Ge2TeS (Pmc21) was studied in r²SCAN+D4, where its ΔEf equals -0.11 eV/atom. Ta₃Hf₃N (Fd3̄m, no. 227) was studied in DFT-r2SCAN, where its ΔEf equals -0.50 eV/atom. Within DFT-r2SCAN, Ra3MoN4 (Pbca) is found to have a ΔEf of -0.92 eV/atom. AgSn2As3 (Cc) was studied in DFT-r2SCAN, where its ΔEf equals -0.04 eV/atom. Within r²SCAN+rVV10, 1T-TiTe2 (P-3m1) is found to have a ΔEf of -0.83 eV/atom. As measured, TiTe2 (P-3m1) has a formation enthalpy of -50.9 kcal/mol, or -0.736 eV/atom. Within DFT-r2SCAN, BeFeB (Pnma, no. 62) is found to have a ΔEf of -0.12 eV/atom. Within DFT-r2SCAN, α-NbO₂ is found to have a ΔEf of -2.79 eV/atom. In the lab, it shows a formation enthalpy of -194 kcal/mol (298 K). Ba₈Sr₈Ga₁₆O₄₁ (P1, no. 1) (without spin polarization) was studied in DFT-r2SCAN, where its ΔEf equals -2.51 eV/atom.